Computed values

crystal	method	remark	result
monolayer Sb₂Te₃/VSe₂ interface	r²SCAN+rVV10	-	unrelaxed work of separation W_sep 0.290 J/m^2; interfacial separation d_int 3.42 angstrom; contact work function 5.23 eV; E_vac(with sheet) − E_vac(without sheet) -0.366 eV
Fm3̄m PbS(100)/F4̄3m GaP(110)	r²SCAN+rVV10	-	work of separation W_sep 0.444 J/m^2; minimum distance across the interface d_min 2.33 angstrom; potential step due to the interface dipole -0.690 eV
P4₂/mnm ZnF₂(100)/Cmcm Ta₃N₅(001)	r²SCAN+rVV10	-	work of separation W_sep 1.18 J/m^2; minimum distance across the interface d_min 1.96 angstrom; potential step due to the interface dipole 1.29 eV
I4/mmm In(101) on P-31m InSiTe3(0001)	r²SCAN+rVV10	this method failed a lab check: work of separation	work of separation W_sep 0.456 J/m^2